{"formula": "BiOBr", "sg": "Cmcm", "xc": "HSE06+D3", "total magnetic moment per atom [Bohr magnetons per atom]": 0.0}
{"formula": "YIrSn", "sg": "P6̄2m, #189", "xc": "r2SCAN+rVV10", "total magnetic moment per atom [Bohr magnetons per atom]": 0.0}
{"formula": "Ba₂SnCl₆", "sg": "P6̄2m, #189", "xc": "r2SCAN+rVV10", "total magnetic moment per atom [Bohr magnetons per atom]": 0.0}
{"formula": "PtSc2N2", "sg": "I4/mmm", "xc": "r²SCAN", "total magnetic moment per atom [Bohr magnetons per atom]": 0.0}
{"formula": "Pb₂WO₄F₂", "sg": "Aea2, #41", "xc": "r²SCAN", "total magnetic moment per atom [Bohr magnetons per atom]": 0.0}
{"formula": "BaCdS₂", "sg": "Cmcm, #63", "xc": "r²SCAN", "total magnetic moment per atom [Bohr magnetons per atom]": 0.0}
{"formula": "Li₂Se", "sg": "P4₂/mnm, #136", "xc": "r2SCAN+rVV10", "total magnetic moment per atom [Bohr magnetons per atom]": 0.0}
{"formula": "MoO₃", "sg": "Pm3̄m, #221", "xc": "r²SCAN", "total magnetic moment per atom [Bohr magnetons per atom]": 0.0}